Computed values

r2SCAN+rVV10 gives CoGaTaS5 in Pnma, #62 a formation energy of -0.79 eV per atom. DFT-HSE06 predicts that Na5LiB6O12 in C2, #5 has a computed band gap of 8.38 eV. r2SCAN+rVV10 gives NiTiTe4 in P-3m1, #164 a volume of 25.0 Å³ per atom. DFT-r2SCAN gives NbV4Ga3 in P4/mmm, #123 a formation energy of -0.27 eV per atom.